DFT results

Q: What does r2SCAN give for TiGe2N4 (space group P4122, No. 91)?
A: The magnetic moment is 0.00 μB per atom.

Q: What does r2SCAN give for MgHfAl (space group P-6, No. 174) (remark: the magnetic order is undecided)?
A: The magnetic moment is 0.00 μB per atom.